{"formula": "sodium cobalt oxide", "sg": "R3m", "xc": "PBEsol", "relative energy vs. the R-3m polymorph [meV atom⁻¹]": 33.62}
{"formula": "W2MoO9", "sg": "Cmmm", "case": "+1% biaxial strain in the (001) plane", "xc": "PET-MAD-S 1.6 (machine-learned potential)", "strain energy [meV atom⁻¹]": 3.909, "average in-plane stress (σ_xx + σ_yy)/2 (tensile > 0) [GPa]": 4.150}